{"formula": "non-crystalline InGaZnO4 formed by cooling at 3 kelvin per picosecond", "case": "O atom (bonded to 1 In, 1 Ga and 1 Zn; 3.73 Å from the defect) at interstitial H (charge -1; as H on metal; nearest metals Zn at 1.6 Å, Ga at 2.0 Å, Zn at 2.2 Å, Zn at 2.8 Å and Ga at 2.9 Å)", "xc": "DFT-r2SCAN", "remark": "not checked against measurements; a learned potential made the glass; usually not the lowest form at this charge; without the cell's charged background, about 0.2 eV higher per unit of positive charge; with the core hole its sign may differ", "O 1s XPS binding energy shift (initial-state approximation) referenced to the mean of all O sites in the defect-free film [eV]": -0.31, "initial-state oxygen 1s core-electron binding energy minus that of the same atom without the defect [eV]": 0.04}